DFT results

crystal & space group & method & result \\
\hline
SrMg$_2$Al$_2$ & I4/mmm & r²SCAN & bulk modulus 42 GPa \\
BaCaZnSb$_2$ & Cmc2$_1$ & r2SCAN+rVV10 & electrons per atom (filled shells, Ba 5p) 6.0; band centre from the valence band top (filled shells, Ba 5p) -13.90 eV; electrons per atom (filled shells, Zn 3d) 10; band centre from the valence band top (filled shells, Zn 3d) -7.37 eV; electrons per atom (filled shells, Sb 5s) 1.8; band centre from the valence band top (filled shells, Sb 5s) -9.03 eV \\
Sr$_3$Ag$_2$Sn$_4$ & C2/m & r²SCAN & elastic constant (C46) -3.4 GPa \\
TiCu$_4$Au & F$\bar{4}$3m & r²SCAN & mean Bader basin volume (Ti) 10.4 Å³; mean Bader basin volume (Cu) 11.9 Å³; mean Bader basin volume (Au) 20.2 Å³ \\
Hf$_3$Ni$_8$Cu & R3m & r²SCAN & plasma frequency 2.52 eV; rms Fermi velocity 2.02 ×10⁵ m/s; resistivity times mean free path 17.3 ×10⁻¹⁶ Ω m²; lowest plasma frequency 2.12 eV; highest plasma frequency 2.70 eV; resistivity times mean free path along best axis 15.1 ×10⁻¹⁶ Ω m² \\
Mg$_2$AgAu$_4$Sn & R$\bar{3}$m & r²SCAN & mean Bader basin volume (Mg) 5.8 Å³; mean Bader basin volume (Ag) 16.9 Å³; mean Bader basin volume (Au) 24.7 Å³; mean Bader basin volume (Sn) 19.0 Å³ \\
RbPdPSe$_4$ & I4/mcm & r2SCAN+rVV10 & electron mass (in the ab plane) 0.83 m_e; electron mass (along c) 0.36 m_e \\
C$_7$H$_{12}$N$_2$O$_2$ & P$\bar{1}$ & r2SCAN+rVV10 & bulk over shear modulus 1.98; longitudinal sound speed 4.47 km/s; transverse sound speed 2.45 km/s; mean sound speed 2.74 km/s; Debye temperature 409 K; minimum lattice thermal conductivity 1.3 W/(m K) \\